{"compound": "Ba4CaSe5", "space_group": "R-3m", "system": "+3.38% [0001]/[1-100] shear strain", "method": "PBEsol", "low-frequency dielectric constant": 13.9}
{"compound": "Lu4N2O3", "space_group": "C2/m", "method": "PBEsol", "low-frequency dielectric constant": 20.1}
{"compound": "Mg4GeSiO8", "space_group": "P3m1", "method": "PBEsol", "ΔHf [eV/atom]": -2.58}
{"compound": "Rb2Na2TiSe4", "space_group": "C222", "method": "LDA", "electron band mass [m₀]": 1.55}
{"compound": "Ge2Ga2Se5", "space_group": "R3m", "method": "rVV10", "mean atomic volume [Å3/atom]": 23.7}
{"compound": "Zr2Ir", "space_group": "I4/mcm", "system": "+4.5% shear strain between [100] and [001]", "method": "rev-vdW-DF2", "min. optical phonon freq. at Γ (imag. as negative) [cm^-1]": 71.23}
{"compound": "TaO", "space_group": "R-3m", "system": "8 GPa", "method": "LDA", "DOS near EF (about ±0.2 eV) [states/eV per atom]": 0.398, "mean Fermi speed [10⁵ m/s]": 8.315}
{"compound": "LiHSe", "space_group": "Cc", "system": "ε_[001] = -0.8%, uniaxial", "method": "PBEsol", "remark": "without LO-TO splitting", "highest Γ-point phonon frequency [cm^-1]": 2229}
{"compound": "NiCuAl2", "space_group": "I-4m2", "method": "r2SCAN", "DOS near EF (about ±0.2 eV) [states/eV per atom]": 0.302, "mean Fermi speed [10⁵ m/s]": 7.187}
{"compound": "KAgSe", "space_group": "P63/mmc", "method": "N12-SX", "calculated Eg^dir [eV]": 0.969}
{"compound": "Cd2Al", "space_group": "Cmmm", "method": "r2SCAN", "calculated density [g/cc]": 6.892, "mean distance to the closest neighbouring atom [angstrom]": 2.998, "cell parameter a [angstrom]": 4.291, "length of lattice vector b [angstrom]": 12.97, "unit cell dimension c [angstrom]": 4.360, "mean Cd-site bond distance (CN = 12) [angstrom]": 3.064}
{"compound": "Pb3SnSe4", "space_group": "P4/mmm", "method": "GFN1-xTB (tight binding)", "mean atomic volume [Å3/atom]": 25.0}
{"compound": "alpha-PbO2-type TiO2", "system": "+3.6% [001]/[100] shear strain", "method": "mBEEF", "energy relative to the unstrained structure [meV/atom]": 5.884, "shearing stress (τ) [GPa]": 5.016}
{"compound": "TaZrMo2P4", "space_group": "Pmm2", "system": "on the lattice of TaNbMo2P4", "method": "r2SCAN", "DOS near EF (about ±0.2 eV) [states/eV per atom]": 0.323}
{"compound": "Co2NiAl", "space_group": "P4/mmm", "method": "HSE03", "remark": "without LO-TO splitting", "highest Γ-point phonon frequency [cm^-1]": 337}
{"compound": "Cu4Si", "space_group": "I-42m", "method": "r2SCAN+D3(BJ)", "ΔHf [eV/atom]": 0.09}
{"compound": "CoPdP", "space_group": "P4/nmm", "method": "HISS+SOC", "calculated electronic band gap [eV]": 0.00}
{"compound": "LaZrNi2Ge2", "space_group": "P-3m1", "method": "PBEsol", "remark": "without LO-TO splitting", "highest Γ-point phonon frequency [cm^-1]": 245}
{"compound": "Zr2MoPd", "space_group": "Fm-3m", "method": "PET-OMat-S (machine-learned potential)", "ΔHf [eV/atom]": -0.36}
{"compound": "SrHfO3", "space_group": "Cmcm", "method": "optPBE-vdW", "mean atomic volume [Å3/atom]": 13.9}
{"compound": "Ca4SbTe2Cl", "space_group": "I4/mmm", "method": "HSE06", "calculated Eg^dir [eV]": 1.966, "mh* (harmonic average over directions) [m₀]": 0.585}
{"compound": "TiZr3", "space_group": "Pmm2", "method": "PBEsol", "calculated density [g/cc]": 6.335, "mean distance to the closest neighbouring atom [angstrom]": 3.065, "cell parameter a [angstrom]": 3.135, "length of lattice vector b [angstrom]": 4.987, "unit cell dimension c [angstrom]": 5.391, "mean Ti-site bond distance (CN = 12) [angstrom]": 3.094}
{"compound": "YSc5AlN7", "space_group": "R3m", "system": "ε_[1-100] = -3%, uniaxial", "method": "HSE06", "calculated electronic band gap [eV]": 0.90}
{"compound": "Sc3InO", "space_group": "Pm-3m", "method": "LDA", "ΔHf [eV/atom]": -1.76}
{"compound": "LaAgMgCd4", "space_group": "P4/mmm", "method": "SOGGA", "DOS near EF (about ±0.2 eV) [states/eV per atom]": 0.704}
{"compound": "ScTaN2O", "space_group": "Fmm2", "method": "B3PW91", "calculated electronic band gap [eV]": 2.88}
{"compound": "YRuPdSi2", "space_group": "I-4m2", "method": "AM05", "mean atomic volume [Å3/atom]": 16.2}
{"compound": "In3Ga2N4As", "space_group": "R3m", "system": "+2.25% uniaxial strain along [0001], other dimensions held", "method": "PET-OMAD-S (machine-learned potential)", "energy relative to the unstrained structure [meV/atom]": 5.318, "stress along the uniaxial loading direction (positive for tension) [GPa]": 4.651}
{"compound": "L12 Cu3Ag", "space_group": "Pm-3m", "method": "MS2", "DOS near EF (about ±0.2 eV) [states/eV per atom]": 0.303}
{"compound": "ZrWSe2Te2", "space_group": "P-6m2", "method": "HSE06", "DOS near EF (about ±0.2 eV) [states/eV per atom]": 0.504}
{"compound": "Ni2ScGe2", "space_group": "I4/mmm", "method": "r2SCAN", "calculated density [g/cc]": 6.879, "mean distance to the closest neighbouring atom [angstrom]": 2.449, "cell parameter a [angstrom]": 3.883, "unit cell dimension c [angstrom]": 9.849, "mean Sc-site bond distance (CN = 16) [angstrom]": 3.068}
{"compound": "Ba3La2Y2O9", "space_group": "R3", "method": "MACE-MPA-0 (machine-learned potential)", "θD from elastic constants [K]": 327.1}